DFT results

SevenNet-0 (machine-learned potential) run on InGa2AlS6 (space group R3) finished: mean atomic volume = 19 Å3/atom